First-principles data

r²SCAN+rVV10 run on Nd₂Tb₄O₁₀ (No. 14) (remark: 4f levels left out) finished: computed Eg = 4.13 eV
r2SCAN run on RuTc₅Sb (No. 11) finished: cell volume per atom = 14.9 Å³ per atom
r2SCAN run on GaCaSb₂ (No. 166) finished: cell volume per atom = 27.4 Å³ per atom
r²SCAN+rVV10 run on MgSb₂S₄ (No. 55) finished: net spin moment = 0.00 μB per atom
r2SCAN run on ScYSr₃As₄ (No. 11) finished: computed Eg = 0.32 eV
HSE06 run on Cs₂CI (No. 122) finished: computed Eg = 3.66 eV
r²SCAN+rVV10 run on AlSn2Se5F (P2/m) finished: crystallographic density Dx = 5.22 g/cm3, decomposition energy (negative if stable) = 36 meV/atom, E_coh = 3.81 eV/atom, N(EF) = 0.06 per eV per atom
r²SCAN+U run on VLu₂O₅ (No. 15) (remark: the magnetic order is undecided) finished: net spin moment = 0.12 μB per atom